Calculated properties

| compound | space group | system | method | remark | result |
|---|---|---|---|---|---|
| unpassivated germanium (100) in the p(2×2) tilted-dimer structure | - | C atom (bonded to 3 F and C) of intact adsorbed CF3COOH, coverage = 0.78/nm2 | r2SCAN ΔSCF on r2SCAN+rVV10 geometries | less sure, as electrons probably drifted into a level that the hole pulls down | C 1s binding energy (referenced to the vacuum level of the adsorbate-free surface, calibrated to one measured line) 296.20 eV |
| amorphous In-Zn oxide (In:Zn = 1:1) | - | Zn atom (bonded to 3 O and 1 H; to 4 O without the defect; 1.71 Å from the defect) at interstitial H (charge -1; as H on metal; nearest metals Zn at 1.7 Å, Zn at 1.7 Å, Zn at 2.1 Å, In at 3.4 Å and Zn at 3.5 Å) | HSE06 on r2SCAN geometries | such values missed their lab check; a learned potential made the glass; usually not the lowest form at this charge; includes a lasting rearrangement of the glass | ⁶⁷Zn quadrupole coupling constant (C_Q) -25.2 MHz |
| HfZrO4 (hafnium zirconium oxide) | Pc, no. 7 | La at the Zr position (La_Zr), M_tot = 2 μ_B at q = +1, M_tot = 1 μ_B at q = 0 | HISS | the same atoms are lower as another defect | ΔQ (+1/0) 3.07 amu^½ Å; maximum atomic displacement between charge states +1 and 0 0.17 Å |
| glassy LaAlO3 | - | reaction Al-O + H2 → Al-H + H-O of one molecule with one Al-O bond, at one 1.71 Å bond picked for a low product, with the attacked Al bonded to 4 O, and the leaving O to 1 Al and 2 La at angles of 128° and 130° to the bond, before the molecule comes | r2SCAN+rVV10 | a learned potential made the glass | Bader charge on Al at the site of attack 2.46 e; Bader charge of the leaving oxygen -1.54 e |
| a-InZnO (In:Zn = 2:1) | - | O atom (neighbours Zn at 1.95 Å (which has 4 O), In at 2.09 Å (6 O), In at 2.11 Å (6 O)), undefected host, quenched structure no. 2, broadening width 1 eV, energies corrected to reproduce the experimental peak in ZnO | LAK with a full core hole on r2SCAN geometries | such values missed their lab check; a learned potential made the glass | O K-edge absorption threshold (taken at a cross-section of 0.25 Mb) 530.91 eV; center of gravity of the O K-edge absorption from 528 to 548 eV 538.58 eV; location of the 1st of 5 maxima in the O K-edge absorption cross-section 532.6 eV; energy of the 2nd of 5 maxima in the oxygen K-edge X-ray absorption spectrum 536.7 eV; O K-edge XANES peak position (peak 3 of 5) 538.8 eV; X-ray absorption peak energy Ep (O K edge, 4th of 5 peaks) 541.5 eV |
| the aqueous equilibrium [Pt(C3H4N2)(H2O)3]²⁺ + C3H4N2 ⇌ [Pt(C3H4N2)2(H2O)2]²⁺ + H2O | - | ligand, in any protonation state: pyrazole | ωB97M-V/SMD//B3LYP-D4 with no outer waters | this method missed its lab check; the method's mean absolute error on like measurements is 9.3 log units | log K for binding at 25 °C 12.5; standard reaction Gibbs energy at 25 °C -71.3 kJ mol⁻¹ |
| Pca2₁ ZrO2 with 3.12% La on cation sites and 1.56% H on anion sites | - | zero stress, single Zr31LaO63H SQS, single domain, axis 1 ∥ long axis, axis 3 ∥ P (fluorite reference) | HSE06 hybrid DFT | not checked against measurements | piezoelectric charge constant d33 -1.7 pm/V; piezoelectric charge constant d31 -4.6 pm/V; piezoelectric charge constant d32 -2.4 pm/V; piezoelectric charge constant d15 -4.3 pm/V; piezoelectric charge constant d24 6.8 pm/V; d33,f (clamped film, along c) -3.66 pm/V |
| tetragonal SrTiO3 | I4/mcm | Pt on Ti's site, charge 0 | r2SCAN meta-GGA | such values missed their lab check | initial-state O 1s core-level binding-energy shift relative to the perfect crystal, averaged over 6 atoms 2.0 Å from the defect center 0.56 eV |
| aqueous conversion of [Ce(C2H5O7P2)(H2O)6] (dodecahedral, doublet, ligand bound by 2 phosphoryl O, protonated at alcohol O and phosphoryl O) to [Ce(C2H5O7P2)(H2O)6] (square antiprismatic, doublet, ligand bound by 2 phosphoryl O, protonated at alcohol O and phosphoryl O) | - | ligand, in any protonation state: 1-hydroxyethane-1,1-diphosphonate | ωB97M-V/SMD//B3LYP-D4 with 12 explicit outer waters and a learned potential's vibrations | not checked against measurements; unsure by about 10 kJ/mol | ΔG° at 25 °C 11.0 kJ mol⁻¹ |
| bare (001) face of silicon in its (2×1) phase | - | reaction Ge2H6(g) → Ge2H5* + H* (dissociative adsorption) at facing atoms of two dimer rows (bare Si and bare Si), periodic cell with a 2.36 nm² cross section | RPBE//r2SCAN+rVV10 | not checked against measurements; a state with two lone dangling bonds may have a lower, spin-polarized form | E_rxn of the product vs. separated reactants -1.48 eV |
| cubic Y2O3 | Ia-3 | Al on Y's site next to Al on Y's site, charge -1, spin 1/2, on the Y site with 6 O at a mean 2.28 Å and the Y site with 6 O at a mean 2.28 Å, about C1 symmetry, nucleus: O with 1 Al at 1.86 Å and 3 Y at 2.37 to 2.40 Å, 2.4 Å from the atom with the most spin | HSE06 hybrid DFT | - | Np↑ − Np↓ in the atom's PAW sphere 0.007 electrons |
| bond-breaking step CH3OH* → CH2OH* + hydrogen adatom on molybdenum (110) with a preadsorbed N(CH3)2 density of 4.5 nm⁻² | - | simulation cell of 1.12 nm² in the surface plane | harmonic transition-state theory on optB88-vdW//rev-vdW-DF2 | the same calculation in rev-vdW-DF2 missed its lab check on clean surfaces' barriers; the layer rearranges into a higher form than its reference, and a lower one may exist | log10(kf/s⁻¹) at 200 °C 6.4; log10(kf/s⁻¹) at 300 °C 7.4; log10(kf/s⁻¹) at 400 °C 8.0; lg(k_rev/s⁻¹) at 300 °C, site-normalised, unit coverages 5.0; log10 of the reactive sticking coefficient at 300 °C, neglecting site blocking by the layer -5.3 |
| NH3 adsorbed on the Al/Ru termination of RuAl(110) | - | - | detailed balance with unit sticking on rev-vdW-DF2 | this method missed its lab check on binding energies | lg(k_des/s⁻¹) at T = 200 °C 4.8; lg(k_des/s⁻¹) at T = 300 °C 6.6; lg(k_des/s⁻¹) at T = 400 °C 7.8 |
| pristine (10-10) face of AlN | - | ordered monolayer of the carboxylic acid C8H8O2 (R-COOH → RCOO* + H*, R = benzyl, H* on a surface anion), Γ = 2.59 molecules nm⁻², 2/cell | rev-vdW-DF2 | this kind of calculation missed its lab check | monolayer height, measured from the uncoated surface's highest atom to the molecules' highest atom with H omitted 4.8 Å |
| SiHMe3 adsorbed on fluorinated wurtzite ZnO(10-10), with 11.9 F per nm² | - | intact molecule, surface coverage 0.75 nm^-2 | RPBE-D3//r2SCAN+rVV10 | not checked against measurements; the surface is metastable, as it has a lower form | ΔE_ads (negative means binding) -0.56 eV |
| adsorbate-free monoclinic HfO2(001) surface | - | ordered monolayer of the carboxylic acid C7HF5O2 (R-COOH → RCOO* + H*, R = pentafluorophenyl, H* on a surface anion), Γ = 1.9 molecules nm⁻², 1/cell | rev-vdW-DF2 | not checked against measurements; the surface may rebuild to a lower form; the reference surface relaxed to a lower form | average reaction energy per adsorbate (uncoated surface and gas as reference, negative = favourable) -3.00 eV; monolayer formation energy per unit area from the uncoated surface and the gas (negative if favourable) -5.7 eV/nm² |